DFT results

Q: What does HSE06 on r²SCAN geometries give for an O atom (bonded to 3 Ga at 1.79 to 2.08 Å) in amorphous In-Ga mixed oxide with a molar In-to-Ga ratio of 1:2 (quenched, defect-free, sample ID 4) (remark: such values missed their lab check; a learned potential made the glass)?
A: The quadrupole coupling C_Q of ¹⁷O is 4.87 MHz.

Q: What does r2SCAN give for an O atom (bonded to 2 In and 2 Zn at 1.94 to 2.18 Å) in amorphous In-Zn oxide (In:Zn = 1:2) (defect-free, quenched sample 7) (remark: such values missed their lab check; a learned potential made the glass)?
A: The quadrupole coupling C_Q of ¹⁷O is -2.16 MHz and the field-gradient asymmetry η is 0.44.

Q: What does HSE06 on r²SCAN geometries give for an O atom (bonded to 4 In; 2.61 Å from the defect) at two interstitial H from a split H2 (charge 0; as one H on metal and a hydroxyl; the metals nearest to either H are In at 1.8 Å, Ga at 2.6 Å, In at 2.7 Å, In at 2.7 Å and In at 2.8 Å) in amorphous In-Ga mixed oxide with a molar In-to-Ga ratio of 2:1 (remark: such values missed their lab check; a learned potential made the glass; the sign means little, as η is near 1)?
A: The quadrupole coupling C_Q of ¹⁷O is -3.11 MHz.

Q: What does HSE06 on r²SCAN geometries give for an O atom (bonded to 1 In, 1 Ga and 2 Zn; to 1 Ga and 2 Zn without the defect; 3.22 Å from the defect) at an O vacancy holding two H (charge +2; as one H on metal and a hydroxyl; the missing O was bonded to 2 In and 1 Ga; nearest metals Ga at 1.8 Å, In at 2.1 Å, In at 2.5 Å, Ga at 2.9 Å and Zn at 3.1 Å) in amorphous InGaZnO_x (In/Ga/Zn molar ratio 2/3/1) (remark: such values missed their lab check; a learned potential made the glass)?
A: The quadrupole coupling C_Q of ¹⁷O is 2.30 MHz.

Task: estimate the HSE06 on r²SCAN geometries result for an O atom (bonded to 1 Ga and 2 Zn; 2.98 Å from the defect) at interstitial H (charge -1; as a hydroxyl; nearest metals Ga at 2.2 Å, Ga at 2.5 Å, Zn at 2.6 Å, Zn at 2.6 Å and Zn at 2.9 Å) in amorphous Ga-Zn mixed oxide with a molar Ga-to-Zn ratio of 1:5 (remark: such values missed their lab check; a learned potential made the glass; it may ionize in a larger cell; metals trap two of the electrons, and in HSE06 such forms are almost never as stable as charge +1).
Answer: quadrupole coupling C_Q of ¹⁷O 5.53 MHz

Task: estimate the HSE06 on r²SCAN geometries result for an O atom (bonded to 3 Ga at 1.85 to 1.94 Å) (the lower in coupling of 2 such) in amorphous In-Ga oxide (In:Ga = 1:5) (defect-free, quenched sample 5) (remark: such values missed their lab check; a learned potential made the glass).
Answer: quadrupole coupling C_Q of ¹⁷O 5.03 MHz

Task: estimate the HSE06 on r²SCAN geometries result for an O atom (bonded to 3 Ga at 1.82 to 1.93 Å) (the 3rd highest in coupling of 3 such) in amorphous Ga2O3 (a-Ga2O3) (quenched, defect-free, sample ID 5) (remark: such values missed their lab check; a learned potential made the glass).
Answer: quadrupole coupling C_Q of ¹⁷O 4.64 MHz

Task: estimate the LAK on r²SCAN geometries result for an O atom (bonded to 3 In; to 3 In and 1 Zn without the defect; 2.93 Å from the defect) at an O vacancy with one H 3.7 Å away (charge +1; as H on metal; the missing O was bonded to 3 In and 2 Zn; the metals nearest to the vacant site are Zn at 2.2 Å, In at 2.2 Å, In at 2.3 Å, In at 2.5 Å and Zn at 2.5 Å) in amorphous InGaZnO_x (In/Ga/Zn molar ratio 2/1/3) (remark: such values missed their lab check; a learned potential made the glass).
Answer: quadrupole coupling C_Q of ¹⁷O 4.66 MHz

Q: What does HSE06 on r²SCAN geometries give for an O atom (bonded to 3 Ga; 3.41 Å from the defect) at interstitial H (charge -1; as a hydroxyl; nearest metals Ga at 2.4 Å, Ga at 2.4 Å, Ga at 2.7 Å, Zn at 2.8 Å and Ga at 3.1 Å) in amorphous Ga-Zn mixed oxide with a molar Ga-to-Zn ratio of 2:1 (remark: such values missed their lab check; a learned potential made the glass; metals trap two of the electrons; includes a lasting rearrangement of the glass)?
A: The quadrupole coupling C_Q of ¹⁷O is 6.17 MHz.

Task: estimate the r2SCAN result for an O atom (bonded to 2 Ga and 1 Zn; to 1 In, 2 Ga and 1 Zn without the defect; 2.75 Å from the defect) at an O vacancy holding one H (charge -1; as H on metal; the missing O was bonded to 1 In, 1 Ga and 1 Zn; nearest metals Zn at 1.7 Å, In at 1.9 Å, Ga at 2.3 Å, Ga at 2.6 Å and Ga at 3.1 Å) in amorphous InGaZnO4 (a-InGaZnO4) (remark: such values missed their lab check; a learned potential made the glass; it may ionize in a larger cell; metals trap two of the electrons, and in HSE06 such forms are almost never as stable as charge +1).
Answer: quadrupole coupling C_Q of ¹⁷O -3.77 MHz and field-gradient asymmetry η 0.59

Task: estimate the r2SCAN result for an O atom (bonded to 2 Ga and 1 Zn; 3.39 Å from the defect) at an O vacancy (charge +2; the missing O was bonded to 1 In, 1 Ga and 2 Zn; nearest metals Ga at 2.5 Å, In at 2.6 Å, Zn at 2.6 Å, Zn at 3.4 Å and Ga at 3.5 Å) in amorphous InGaZnO_x (In/Ga/Zn molar ratio 1/2/1) (remark: such values missed their lab check; a learned potential made the glass).
Answer: quadrupole coupling C_Q of ¹⁷O 5.97 MHz and field-gradient asymmetry η 0.35

Task: estimate the LAK on r²SCAN geometries result for an O atom (bonded to 3 In and 1 Ga; 3.30 Å from the defect) at an O vacancy (charge 0; the missing O was bonded to 1 Ga and 3 Zn; nearest metals Zn at 1.6 Å, Ga at 1.7 Å, Zn at 2.3 Å, Zn at 2.5 Å and In at 3.2 Å) in amorphous InGaZnO_x (In/Ga/Zn molar ratio 3/2/1) (remark: such values missed their lab check; a learned potential made the glass).
Answer: quadrupole coupling C_Q of ¹⁷O 2.37 MHz

Task: estimate the r2SCAN result for an O atom (bonded to 3 In; 3.15 Å from the defect) at an O vacancy (charge +2; the missing O was bonded to 4 In; nearest metals In at 2.0 Å, In at 2.6 Å, In at 2.6 Å, In at 2.7 Å and In at 3.6 Å) in amorphous InGaZnO_x (In/Ga/Zn molar ratio 4/1/1) (remark: such values missed their lab check; a learned potential made the glass; includes a lasting rearrangement of the glass).
Answer: quadrupole coupling C_Q of ¹⁷O 5.18 MHz and field-gradient asymmetry η 0.43

Q: What does r2SCAN give for an O atom (bonded to 3 In at 2.06 to 2.14 Å) in amorphous InGaZnO_x (In/Ga/Zn molar ratio 3/1/1) (quenched, defect-free, sample ID 6) (remark: such values missed their lab check; a learned potential made the glass; the sign means little, as η is near 1)?
A: The quadrupole coupling C_Q of ¹⁷O is 3.72 MHz and the field-gradient asymmetry η is 0.98.

Q: What does r2SCAN give for an O atom (bonded to 2 Ga and 2 Zn; 3.47 Å from the defect) at an O vacancy holding two H (charge 0; as two H on metals; the missing O was bonded to 2 Ga and 1 Zn; nearest metals Ga at 1.8 Å, Ga at 1.9 Å, Zn at 2.4 Å, Zn at 2.6 Å and Ga at 3.4 Å) in amorphous Ga-Zn mixed oxide with a molar Ga-to-Zn ratio of 1:1 (remark: such values missed their lab check; a learned potential made the glass; includes a lasting rearrangement of the glass; the sign means little, as η is near 1)?
A: The quadrupole coupling C_Q of ¹⁷O is 3.00 MHz and the field-gradient asymmetry η is 0.94.

Task: estimate the LAK on r²SCAN geometries result for an O atom (bonded to 1 In and 3 Zn; 3.31 Å from the defect) at an O vacancy holding one H (charge +1; as H on metal; the missing O was bonded to 1 In and 3 Zn; nearest metals Zn at 1.8 Å, In at 2.1 Å, Zn at 2.5 Å, Zn at 2.6 Å and Zn at 2.9 Å) in amorphous In-Zn mixed oxide with a molar In-to-Zn ratio of 1:3 (remark: such values missed their lab check; a learned potential made the glass).
Answer: quadrupole coupling C_Q of ¹⁷O -0.81 MHz

Q: What does LAK on r²SCAN geometries give for an O atom (bonded to 3 In; 3.74 Å from the defect) at interstitial H (charge -1; as a hydroxyl; nearest metals In at 2.3 Å, Zn at 2.5 Å, In at 2.5 Å, In at 2.7 Å and Zn at 3.0 Å) in amorphous In-Ga-Zn oxide (In:Ga:Zn = 5:1:3) (remark: such values missed their lab check; a learned potential made the glass; metals trap two of the electrons, and in HSE06 such forms are almost never as stable as charge +1; includes a lasting rearrangement of the glass)?
A: The quadrupole coupling C_Q of ¹⁷O is 5.07 MHz.

Task: estimate the r2SCAN result for an O atom (bonded to 1 In and 2 Ga; 2.84 Å from the defect) at an O vacancy holding one H (charge +1; as H on metal; the missing O was bonded to 1 In and 3 Ga; nearest metals Ga at 1.9 Å, Ga at 2.1 Å, Ga at 2.5 Å, In at 2.5 Å and Ga at 3.2 Å) in amorphous InGaZnO_x (In/Ga/Zn molar ratio 1/4/1) (remark: such values missed their lab check; a learned potential made the glass).
Answer: quadrupole coupling C_Q of ¹⁷O 5.46 MHz and field-gradient asymmetry η 0.58

Task: estimate the LAK on r²SCAN geometries result for an O atom (bonded to 3 In and 1 Zn; 3.64 Å from the defect) at interstitial H (charge +1; as a hydroxyl; nearest metals In at 2.5 Å, In at 2.5 Å, Ga at 2.5 Å, Ga at 2.5 Å and In at 2.9 Å) in amorphous In-Ga-Zn oxide (In:Ga:Zn = 2:1:1) (remark: such values missed their lab check; a learned potential made the glass).
Answer: quadrupole coupling C_Q of ¹⁷O -2.10 MHz

Task: estimate the r2SCAN result for an O atom (bonded to 2 Ga and 1 Zn; 2.95 Å from the defect) at interstitial H (charge -1; as H on metal; nearest metals Ga at 1.6 Å, Zn at 2.0 Å, Ga at 3.1 Å, Zn at 3.1 Å and Zn at 3.2 Å) in amorphous Ga-Zn oxide (Ga:Zn = 5:1) (remark: such values missed their lab check; a learned potential made the glass; usually not the lowest form at this charge; includes a lasting rearrangement of the glass).
Answer: quadrupole coupling C_Q of ¹⁷O 4.40 MHz and field-gradient asymmetry η 0.69

Q: What does LAK on r²SCAN geometries give for an O atom (bonded to 4 Zn; 2.81 Å from the defect) at an O vacancy with one H 3.9 Å away (charge -1; as H on metal; the missing O was bonded to 1 Ga and 3 Zn; the metals nearest to the vacant site are Zn at 1.5 Å, Zn at 1.6 Å, Zn at 1.8 Å, Zn at 2.0 Å and Zn at 3.3 Å) in amorphous Ga-Zn mixed oxide with a molar Ga-to-Zn ratio of 1:2 (remark: such values missed their lab check; a learned potential made the glass; metals trap two of the electrons, and in HSE06 such forms are almost never as stable as charge +1)?
A: The quadrupole coupling C_Q of ¹⁷O is 2.32 MHz.

Q: What does r2SCAN give for an O atom (bonded to 2 In and 2 Zn at 2.00 to 2.34 Å) in amorphous InGaZnO_x (In/Ga/Zn molar ratio 1/1/4) (quenched, defect-free, sample ID 5) (remark: such values missed their lab check; a learned potential made the glass)?
A: The quadrupole coupling C_Q of ¹⁷O is -1.09 MHz and the field-gradient asymmetry η is 0.60.

Q: What does r2SCAN give for an O atom (bonded to 4 In; 2.99 Å from the defect) at interstitial H (charge +1; as a hydroxyl; nearest metals In at 2.6 Å, In at 2.8 Å, In at 2.9 Å, In at 2.9 Å and In at 3.1 Å) in amorphous In-Zn oxide (In:Zn = 5:1) (remark: such values missed their lab check; a learned potential made the glass)?
A: The quadrupole coupling C_Q of ¹⁷O is 3.33 MHz and the field-gradient asymmetry η is 0.55.